Simulation summary

According to PBEsol, the SnCuBa (110) surface in #12 (12.4-Å-thick slab) has a calculated VBM–CBM gap of 0.0 eV.
At the PBEsol level, a Ta atom occupying a Cr lattice site (TaCr) in K2MgH4Cr2O10 in #2 (1 out of 6) (remark: doubtful: the cell isn't fully relaxed) shows a calculated maximum gap around the Fermi energy of 2.725 eV and a calculated electronic gap between occupied and empty levels of 0.037 eV.
At the HSE06 level, a Ge atom occupying an As lattice site (GeAs) in RuTaBaAs2 in #119 (1 out of 10) shows a DOS within ~0.4 eV of EF of 0.337 states/eV per atom.
At the PBEsol level, V substituting for Mo in TiWMo2Co12 in P-6m2 (1 in 6) shows a DOS within ~0.4 eV of EF of 0.953 states/eV per atom.
According to AM05, a Se atom occupying a Ga lattice site (SeGa) in 3C-GaP (12.5% Se doping) (remark: doubtful) has a M_tot per cell of 0.001 μB and a largest on-site spin moment of 0.000 μB.
At the HSE06 level, a neutral Rh-on-Ir antisite in Mo2IrRh5 in Amm2 (32-atom cell, from the pure elements) (remark: doubtful: it includes the strain energy of another functional's geometry) shows a formation energy E_f of 0.2 eV.
At the HSE06 level, Zr substituting for Ta in TaAs2 in C2/m (16.7% Zr) shows a calculated electronic gap between occupied and empty levels of 0.000 eV.
At the PBEsol level, PdCo in #166 shows a net magnetization of 1.0 μB/atom. Experimentally, PdCo (phase not stated) has a saturation moment per atom of 1.16 μB.
According to HSE06, the Au2IrMg3 (110) surface in #123 (6.6-Å-thick slab) (remark: doubtful: it includes the strain energy of another functional's geometry) has a surface energy σ of 1.3 J m-2.
At the r2SCAN level, a neutral vacancy on the Ni sublattice (VNi) in Ni2PdMn in #123 (periodic cell with 32 atoms) shows a DOS within ~0.4 eV of EF of 0.685 states/eV per atom, a degree of spin polarisation around EF of -48.30 %, a M_tot per cell of 43.64 μB and a largest on-site spin moment of 3.955 μB.
At the optPBE-vdW level, a neutral Ti-on-Cr antisite in TiTaCr4 in F-43m (24-atom cell) shows a DOS within ~0.4 eV of EF of 0.697 states/eV per atom.
According to r2SCAN, Ru5Nb4Ta in #83 has a volume per atom of 16 Å3/atom.
At the r2SCAN level, a neutral vacancy on the Te sublattice (VTe) in SrBaTe2 in #166 (periodic cell with 28 atoms) (remark: doubtful: the moment doesn't fit the electron count, so bands are partly filled on this k-mesh) shows a M_tot per cell of 0.750 μB and a largest on-site spin moment of 0.021 μB.
According to HSE06, a neutral Ni antisite on the Cu site (NiCu) (site 2 of 4) in Cu9NiPt2 in #65 (24-atom supercell, elemental reference states) (remark: doubtful: it includes the strain energy of another functional's geometry) has a formation energy E_f of 0.6 eV.
According to r2SCAN, Hg2SnCdSe4 in #31 has an effective mass of electrons of 0.40 m₀.
At the LDA level, the (10-10) surface of Pt8Ag in P-31m (8.3 Å film) shows a DOS within ~0.2 eV of EF of 1.776 states/eV per atom.
At the WC level, the Ga2Ti2Hf (100) surface in #127 (14.4-Å-thick slab) shows a DOS within ~0.2 eV of EF of 1.170 states/eV per atom.
According to HSE06, SnCu2Zr in #194 (remark: doubtful: it includes the strain energy of another functional's geometry) has a ΔEf of -0.3 eV/atom.
According to r²SCAN+D3(BJ), As2O3 in #5 has an a of 8.423 angstrom, a length of lattice vector b of 4.480 angstrom and a lattice parameter c of 5.225 angstrom.
At the r2SCAN level, Cd substituting for Ag (site 2 of 2) in MgAg2SnTe4 in I-4 (1 in 8) (remark: doubtful) shows a substitution energy E_sub of -0.4 eV.
According to PET-OMat-S (machine-learned potential), Au3Pt2Cr3 in #65 (remark: not the ground state) has a bulk modulus B0 of 144 GPa.
At the HSE12s level, a two-dimensional structure of Te2As2S in #166 (number of layers: 1) shows an IP of 5.2 eV.
At the r2SCAN level, a neutral Se vacancy in Sc2GeSe in R-3m (28-atom cell) shows an average displacement of first-nearest-neighbor atoms away from the defect site of 0.048 angstrom and a greatest distance moved by any host atom of 0.050 angstrom.
According to PET-OMAD-S (machine-learned potential), a neutral vacancy on the La sublattice (VLa) (next to 3 Pd and 4 Pt) in Pd3PtLa4 in #25 (32-atom supercell, elemental reference states) (remark: doubtful: it relaxed to a cell whose proportions differ from the given one's by over 8%) has a formation energy E_f of 2.8 eV.
At the r2SCAN level, the GaAuZr (110) surface in #62 (6.9-Å-thick slab) shows a mean NN distance of 2.605 angstrom, a film thickness t from the outermost nuclear positions of 5.940 angstrom and a min. internuclear distance of 2.511 angstrom.
According to HSE06, the (100) surface of BaPtZn3 in I4mm (6.6 Å film) has a DOS within ~0.2 eV of EF of 0.336 states/eV per atom.
According to HLE17, 6H-SiC in P63mc has a calculated maximum gap around the Fermi energy of 2.888 eV and a calculated electronic gap between occupied and empty levels of 2.888 eV. Experimentally, it has a band gap of 3.0 eV (6H, 300 K).
According to HSE06, a neutral vacancy on the Li sublattice (VLi) in Ca3Li4Si2N6 in #12 (periodic cell with 30 atoms) has a calculated maximum gap around the Fermi energy of 3.289 eV, a calculated electronic gap between occupied and empty levels of 0.000 eV, a M_tot per cell of 1 μB and a largest on-site spin moment of 0.115 μB.
According to HSE06, a neutral C interstitial defect (C_i) in NiZr4Ge in #97 (24-atom supercell, elemental reference states) (remark: doubtful: it includes the strain energy of another functional's geometry) has a formation energy E_f of -0.5 eV.
According to MS0, SnGeHf2Br12 in C2/m (remark: doubtful) has an effective mass of electrons of 0.64 m₀.
At the r²SCAN+SOC level, a Sb atom occupying a Si lattice site (SbSi) (site 4 of 5) in MoSi5C6 in #156 (1 out of 20) shows a DOS within ~0.4 eV of EF of 0.206 states/eV per atom.
At the PBEsol level, the Ag4PdCa5 (110) surface in #123 (7.6-Å-thick slab) shows a DOS within ~0.2 eV of EF of 0.570 states/eV per atom.